DFT results

monoclinic HfO2 [P21/c], Mg on Hf's site next to Nb on Hf's site, charge 0, spin 1/2, about C1 symmetry, nucleus: Hf with 7 O at 2.03 to 2.23 Å, 2.17 Å from the atom with the most spin
functional: DFT-HSE06
remark: this charge is never the stable one; the isotropic part lacks core polarization
¹⁷⁷Hf HFC principal value A_ii (lowest in magnitude): -17.9 MHz
intermediate-magnitude principal value of the ¹⁷⁷Hf hyperfine tensor: -18.5 MHz
¹⁷⁷Hf A-tensor eigenvalue of largest magnitude: -20.7 MHz